First-principles data

Task: estimate the transition-state theory on r2SCAN+rVV10 result for ethanol adsorbed on bare Mo(110) (1.12 nm² cell, gas at 10 Pa).
Answer: log10 of the equilibrium site occupancy (fraction of sites) by the intact molecule at 250 °C, neglecting reactions -2.6

Task: estimate the dielectric-dependent range-separated hybrid r2SCAN result for a vacancy of Se in free-standing monolayer 1T-SnSe2 (remark: such values missed their lab check).
Answer: (2+/+) charge transition level above the VBM 0.94 eV, (2+/+) charge transition level below the CBM 1.42 eV, (+2/+1) transition level referenced to vacuum -6.11 eV, (+/0) charge transition level above the VBM 1.28 eV, donor ionization energy (+/0) 1.08 eV and (+1/0) transition level referenced to vacuum -5.77 eV

Q: What does RPBE//rev-vdW-DF2 give for the reaction SiH2* → SiH* + H* on Si-terminated IrSi(011) (axes b < a < c) (remark: no saddle, as the path falls straight to the products)?
A: The barrier along the proposed path, relative to the adsorbed reactant is 0.44 eV.

Q: What does transition-state theory with Eckart tunneling on PBE0-D3(BJ)//ωB97X-D3(BJ) give for the gas-phase ligand exchange Rh(hfac)(CO)2 + AlH3 → RhH(CO)2 + AlH2(hfac) (hfac: hexafluoroacetylacetonate) (remark: not checked against measurements; in ωB97M-V at 300 °C it's limited by collisions, so only an upper bound; overstated, as the saddle lies below the reactants; the pair may be trapped as a complex)?
A: The log₁₀ of the rate coefficient in cm³ molecule⁻¹ s⁻¹ at 100 °C in the high-pressure limit is -9.4, the log₁₀ of the rate coefficient in cm³ molecule⁻¹ s⁻¹ at 200 °C in the high-pressure limit is -9.3, the log₁₀ of the rate coefficient in cm³ molecule⁻¹ s⁻¹ at 300 °C in the high-pressure limit is -9.3 and the log₁₀ of the rate coefficient in cm³ molecule⁻¹ s⁻¹ at 400 °C in the high-pressure limit is -9.2.

Q: What does DFT-r2SCAN give for a Zn atom (neighbours O at 1.94, 2.04 and 2.07 Å; H at 1.66 Å; nearest metal Ga at 2.83 Å; 1.66 Å from the defect) at an O vacancy holding one H (charge +1; as H on metal; the missing O was bonded to 1 In, 1 Ga and 1 Zn; nearest metals Zn at 1.8 Å, In at 2.2 Å, Ga at 2.7 Å, Zn at 3.3 Å and Zn at 3.7 Å) in amorphous In-Ga-Zn oxide (In:Ga:Zn = 1:3:2) (remark: such values missed their lab check; a learned potential made the glass)?
A: The ⁶⁷Zn quadrupolar coupling constant C_Q is 20.4 MHz and the EFG asymmetry parameter η is 0.30.

Q: What does RPBE//r2SCAN+rVV10 give for the reaction SiCl2(g) + H* → SiHCl2* (insertion in a surface bond) at a surface Si atom on H-terminated 4H-SiC(11-20) (slab model with a 1.07 nm² lateral cell) (remark: not checked against measurements)?
A: The activation energy from the adsorbed state is 1.03 eV, the transition-state energy relative to the separated reactants is 1.09 eV, the reverse barrier height Eb,rev is 1.78 eV and the overall reaction barrier, maximum energy rise from any state to a subsequent state is 1.09 eV.

Task: estimate the r2SCAN+rVV10 result for the reaction O-H* + Sn(NMe2)4 → O-Sn(NMe2)3* + HNMe2 (first ligand exchange) on hydroxylated monoclinic-phase HfO2 (001), bridging OH site density 7.6 per nm² (slab model with a 1.06 nm² lateral cell) (remark: crowded by its periodic images).
Answer: ZPE correction to the activation barrier, relative to the adsorbed state -0.05 eV and zero-point energy correction to the transition-state energy relative to the separated reactants -0.05 eV

Q: What does RPBE//rev-vdW-DF2 give for the dissociation of adsorbed SiI3N(CH3)2 into adsorbed N(CH3)2 and SiI3 on the Si-terminated C54 TiSi2(111) surface (remark: not checked against measurements)?
A: The reaction energy with each species adsorbed separately is -0.58 eV.